{"compound": "gas-phase reaction Ru(Me-amd)2(CO)2 → Ru(Me-amd)2(CO) + CO", "system": "Me-amd: N,N'-dimethylacetamidinate", "method": "a collision-limit estimate on r2SCAN-D4//PBE0-D3(BJ) with Lindemann falloff", "remark": "not checked against measurements", "log10(k_max / s⁻¹) at 300 °C in 100 Pa N2, with k_max an upper bound on the rate constant": 0.0}